Calculations on NaCl-type GaN with 4.17% Ca and 4.17% Sn substitution on the cation sublattice (zero pressure, one Ga₄₄Ca₂Sn₂N₄₈ SQS) with r2SCAN+rVV10 yield an ECN(N) of 5.8 and a mean interatomic distance from N to its bonded neighbors of 2.120 Å.
With r2SCAN+rVV10, we obtain for NaCl-type AlN with 2.08% Li and 4.17% Hf substitution on the cation sublattice (zero pressure, one Al₄₅Hf₂LiN₄₈ SQS) an ECN(N) of 5.9 and a mean interatomic distance from N to its bonded neighbors of 2.030 Å.